DFT results

Crystal & Space group & Theory & Result \\
\hline
Rb3Al11O18 & C2/m & r²SCAN+rVV10 & shear modulus 45 GPa; elastic modulus 118 GPa \\
Zr4TcPd11 & I4/mmm & DFT (r2SCAN) & D$_{calc}$ 10.59 g/cm3; signed distance to the hull of all other phases (positive above) 79 meV atom⁻¹; cohesive energy 5.35 eV/atom; electronic DOS g(E$_{F}$) 0.68 per eV per atom \\